We ran PET-OMAD-S (machine-learned potential) on a nanosheet of ZnSnI$_2$Br$_4$ (remark: doubtful: the cell and its end members may not have kept one structure) and found that its E$_{mix}$ (reference: ZnSnBr$_6$ and ZnSnI$_6$ sheets of the same type) is 4.124 meV per atom.

We ran PBEsol on a nanosheet of ZnSnI$_5$Br (remark: doubtful: the cell and its end members may not have kept one structure) and found that its E$_{mix}$ (reference: ZnSnBr$_6$ and ZnSnI$_6$ sheets of the same type) is 2.507 meV per atom.